First-principles data

crystal & space group & method & remark & formation energy [eV per atom] \\
\hline
Ag2In4Ni2Bi3Sb & C2 & HSE & - & 0.05 \\
Al$_{7}$P$_{2}$As$_{3}$Sb$_{2}$ & No. 160 & optB88-vdW & doubtful: it includes the strain energy of another functional's geometry & -0.48 \\